Calculated properties

1. the reaction Ni(iPr-dad)2* → Ni(iPr-dad)* + iPr-dad* on Al-terminated Ni2Al3(10-11), iPr-dad: 1,4-diisopropyl-1,4-diazabutadiene: optB88-vdW//rev-vdW-DF2 (remark: this method puts whole depositions too far uphill; the surface itself rearranges) reaction energy (each species adsorbed separately) -4.09 eV